Computed values

- monoclinic BiIn2MnS6 (P21/m): r²SCAN+rVV10 rate of change of the band gap with pressure -54.7 meV/GPa, calculated hydrostatic deformation potential of the gap (dE_g/dlnV) 1.94 eV, calculated direct band gap deformation potential ∂E_g,dir/∂ln V 1.68 eV, logarithmic volume derivative of the magnetic moment 0.22, bulk modulus −V(∂P/∂V) 35.5 GPa
- Hg2O7Ru2 pyrochlore: r2SCAN rate of change of the band gap with pressure -2.4 meV/GPa, calculated hydrostatic deformation potential of the gap (dE_g/dlnV) 0.43 eV, calculated direct band gap deformation potential ∂E_g,dir/∂ln V 0.43 eV, logarithmic volume derivative of the magnetic moment 0.38, bulk modulus −V(∂P/∂V) 182 GPa
- monoclinic C12H14Cl2I4N2Pb (P21/c): r²SCAN+rVV10 rate of change of the band gap with pressure -35.1 meV/GPa, calculated hydrostatic deformation potential of the gap (dE_g/dlnV) 0.38 eV, calculated direct band gap deformation potential ∂E_g,dir/∂ln V 0.37 eV, bulk modulus −V(∂P/∂V) 10.8 GPa
- orthorhombic I3Tl (Pnma): r²SCAN+rVV10 rate of change of the band gap with pressure -156 meV/GPa, calculated hydrostatic deformation potential of the gap (dE_g/dlnV) 2.50 eV, calculated direct band gap deformation potential ∂E_g,dir/∂ln V 2.11 eV, bulk modulus −V(∂P/∂V) 16.0 GPa
- weberite-type Gd3NbO7 (C2221): r2SCAN rate of change of the band gap with pressure -3.1 meV/GPa, calculated hydrostatic deformation potential of the gap (dE_g/dlnV) 0.42 eV, logarithmic volume derivative of the magnetic moment 0.03, bulk modulus −V(∂P/∂V) 136 GPa
- tetragonal Al2Fe2HfIr2Ti (P-4m2): r2SCAN rate of change of the band gap with pressure 4.3 meV/GPa, calculated hydrostatic deformation potential of the gap (dE_g/dlnV) -0.95 eV, calculated direct band gap deformation potential ∂E_g,dir/∂ln V -0.99 eV, bulk modulus −V(∂P/∂V) 222 GPa
- monoclinic Ba2Bi2O13Si4 (C2/c): r2SCAN rate of change of the band gap with pressure 34.2 meV/GPa, calculated hydrostatic deformation potential of the gap (dE_g/dlnV) -2.18 eV, calculated direct band gap deformation potential ∂E_g,dir/∂ln V -1.34 eV, bulk modulus −V(∂P/∂V) 63.6 GPa
- triclinic KLi3O4Pb (P-1): r2SCAN rate of change of the band gap with pressure 30.8 meV/GPa, calculated hydrostatic deformation potential of the gap (dE_g/dlnV) -2.03 eV, calculated direct band gap deformation potential ∂E_g,dir/∂ln V -2.13 eV, bulk modulus −V(∂P/∂V) 66.0 GPa
- rhombohedral O12P3Ti2V (R-3c): r²SCAN+U rate of change of the band gap with pressure -3.2 meV/GPa, calculated hydrostatic deformation potential of the gap (dE_g/dlnV) 0.46 eV, calculated direct band gap deformation potential ∂E_g,dir/∂ln V 0.51 eV, logarithmic volume derivative of the magnetic moment 0.38, bulk modulus −V(∂P/∂V) 143 GPa
- monoclinic SSe2Sr6Te3 (C2/m): r²SCAN+rVV10 rate of change of the band gap with pressure -62.8 meV/GPa, calculated hydrostatic deformation potential of the gap (dE_g/dlnV) 2.64 eV, calculated direct band gap deformation potential ∂E_g,dir/∂ln V 2.44 eV, bulk modulus −V(∂P/∂V) 42.1 GPa
- orthorhombic Ba2InS5Y (Cmc21): r²SCAN+rVV10 rate of change of the band gap with pressure -14.0 meV/GPa, calculated hydrostatic deformation potential of the gap (dE_g/dlnV) 0.60 eV, calculated direct band gap deformation potential ∂E_g,dir/∂ln V 0.60 eV, bulk modulus −V(∂P/∂V) 42.9 GPa
- monoclinic Cr2F5 (C2/c): r²SCAN+U rate of change of the band gap with pressure -16.1 meV/GPa, calculated hydrostatic deformation potential of the gap (dE_g/dlnV) 0.70 eV, calculated direct band gap deformation potential ∂E_g,dir/∂ln V 0.64 eV, logarithmic volume derivative of the magnetic moment 0.02, bulk modulus −V(∂P/∂V) 43.5 GPa